Simulation summary

Ga1 Ir1 Sc1 (space group P6̄m2, #187) by hybrid DFT (HSE06) → V/N 16.7 Å3/atom
Co1 La1 Y1 (space group Immm, #71) by hybrid DFT (HSE06) → lowest zone-center optical phonon frequency (negative if imaginary) 53.41 cm^-1
Al3 Ni2 V1 (space group P4/mmm, #123) by PET-OMat-S (machine-learned potential) → bulk elastic modulus 151 GPa
SiC (space group Imm2), +0.8% biaxial strain in the (100) plane by GFN1-xTB (tight binding) → energy relative to the unstrained structure 2.118 meV per atom, ⟨σ∥⟩ (tension positive) 3.615 GPa
Al6 N5 P1 (space group P31m, #157), +2.4% (0001) biaxial strain by PET-OMAD-S (machine-learned potential) → energy relative to the unstrained structure 15.17 meV per atom, ⟨σ∥⟩ (tension positive) 8.429 GPa
Ni1 Sc2 Zn1 (space group Fm3̄m, #225) by HISS → calculated band gap Eg 0.00 eV
Hf4 O1 (space group Pm3̄m, #221) by r²SCAN+SOC → V/N 18.1 Å3/atom
Ge1 Ni6 Si2 (space group P6̄, #174) by SevenNet-l3i5 (machine-learned potential) (remark: doubtful: it relaxed to a cell whose proportions differ from the given one's by over 8%) → bulk elastic modulus 168 GPa